Calculated properties

compound, case, theory, Mg 2p3/2 binding energy shift relative to the substrate peak [eV]
MgO with a hydroxylated (111) face carrying bridging OH at an areal density of 13.1 nm⁻², surface Mg atom (bonded to 6 O; 1.1 Å below the surface's top heavy atom; one of 12 alike), PBEsol ΔSCF on r²SCAN+rVV10 geometries, 0.14